DFT results

the MoH2 (11-20) surface (space group P6_3mc) was studied in r2SCAN+rVV10, where its work function φ equals 4.22 eV.

Nd4Ti3O12 (space group R-3) was studied in HSE06 (remark: 4f levels left out), where its theoretical direct gap E_g^dir equals 4.57 eV.

the AcCuC (2 0 1) surface (space group C2/m) was studied in r²SCAN, where its surface energy per unit area equals 0.82 J/m².

Within our DFT code (PBEsol), Si: silicon with 3 As added and 2 Si removed, in charge state +2, structure 147fa9 is found to have an E − E_start of -0.10 eV.

As measured, GeSe (Pnma) has a band gap of 1.08 eV (indirect). Within HSE06, alpha-GeSe is found to have a theoretical electronic band gap of 1.11 eV.

Within HSE06, Ra3In2O5I2 (space group I4/mmm) is found to have a theoretical direct gap E_g^dir of 2.10 eV.

Within r2SCAN+rVV10, the (10-10) surface of Be3N2 (space group P63/mmc) is found to have a surface energy per unit area of 1.83 J/m².

Pt/Ru(0001) at 220 °C with an interlayer of Re and −2% strain on the slab was studied in our DFT code (PBE), where its d-band center equals -3.11 eV, its lowest swap energy with the first subsurface layer equals 0.83 eV, its energy of CO adsorption equals -1.21 eV, its frequency of the M–CO stretching mode for atop-bound CO equals 473 cm-1 and its C-O stretch freq. (CO, top site) equals 2065 cm-1.

hBN with C on B(0,0) B(0,1) B(1,1) B(1,2) N(0,0) N(0,1) N(1,1) N(1,2) at (+1.8, +0.2)% strain was studied in ΔSCF with r2SCAN, where its ground-state-to-triplet energy gap equals 1.51 eV.

MnFeCo4Ge2 (space group Amm2) was studied in r²SCAN, where its magnetic moment equals 1.38 μ_B/atom.

a vacancy on a four-coordinated site in the polar phase of HfO2 for Δμ(O) = −3 eV was studied in HSE06, where its energy depth of the first captured electron equals 2.59 eV, its relaxation energy for the first trapped electron equals 1.36 eV, its optical ionisation energy of the first captured electron equals 3.95 eV and its E_bind equals 0.000 eV.

Pt/Ir(111) at 190 °C and 10000 Pa was studied in RPBE (remark: counted from water less hydrogen), where its energy of O(ads) equals 2.00 eV.

CsMoO2(PO4) (space group Fddd) was studied in r²SCAN, where its formation energy equals -2.33 eV/atom.

Cu/Ir(111) at 250 °C and 2 Pa was studied in VASP (RPBE) (remark: counted from water less hydrogen), where its energy of O(ads) equals 0.66 eV.

black orthorhombic CsPbI3 was studied in r2SCAN+rVV10, where its mass density equals 5.12 g cm⁻³, its formation energy ΔE_cp relative to the most competing phases equals 26 meV/atom and its energy of cohesion equals 2.82 eV/atom.

the Ba3GeO (1 0 0) surface (space group Pnma) was studied in r2SCAN+rVV10, where its surface energy per unit area equals 0.58 J/m².

10^18.3 cm⁻³ Ga-doped 4H-SiC from growth at 2200 °C and anion share 1 was studied in our DFT code (r2SCAN), where its log10 of the free hole concentration p in cm⁻³ equals 17.50.

Within r2SCAN with independent particles and HSE06's gap, PbLu3V4O16 (space group I-4) (gap: HSE06, wavelength: 589, thickness: 500) is found to have a polarization anisotropy of the absorption onset of 0.00 eV, an absorption coefficient at 589 nm of 0.00 per μm, a theoretical maximum solar cell efficiency for a film 500 nm thick of 8.6 % and an electronic contribution to the relative permittivity at the independent-particle level of 4.90.

Within r²SCAN, Li2Ca4O5 (space group P-3m1) is found to have a self-trapped hole level depth of 1.68 eV and a self-trapping energy of the hole polaron of 0.45 eV.

Within evGW0, Sc3AlO6 (space group R-3) is found to have a theoretical electronic band gap of 7.71 eV.

SiO2: α-quartz with 1 N and 3 H added, in charge state +1, structure 67cb7a was studied in our DFT code (PBEsol), where its E − E_start equals -4.76 eV.

Within HSE06, HgU2O7 (space group R-3m) is found to have a theoretical electronic band gap of 3.15 eV.

Within r²SCAN, PaTe (space group R-3m) is found to have a formation energy of -0.79 eV/atom.

ordered Li2Hg0.25Cd0.75Cl4 (space group Pm) was studied in HSE06, where its theoretical electronic band gap equals 3.24 eV.